Computed values

HgMg2Zn2SeTe4 (space group Cm) (+1% biaxial strain in the (010) plane) was studied in r2SCAN, where its unit-cell edge length a equals 36.48 Å, its b-axis lattice constant equals 4.381 Å, its cell length c equals 7.761 Å, its crystallographic density D_x equals 5.202 g cm⁻³, its mean nearest-neighbour distance equals 2.667 Å and its min. Mg–1NN distance equals 2.570 Å.
gamma-titanium monoaluminide (ε = +2.25% along [110], all other strain components zero) was studied in EAM (force field), where its min. optical phonon freq. at Γ (imag. as negative) equals 139.2 cm-1.
MoCo3Si4 (molybdenum cobalt silicide) (space group R3, No. 146) (+1% (0001) biaxial strain) was studied in GFN1-xTB (tight binding), where its energy relative to the unstrained structure equals 1.094 meV/atom and its average of the two in-plane principal stresses (tension taken as positive) equals 1.423 GPa.
Li2Al2SeS3 (space group Amm2, No. 38) (P1 chemical order, 50% hetero-pairs) was studied in PET-OMAD-S (machine-learned potential), where its enthalpy of formation equals -1.10 eV atom⁻¹.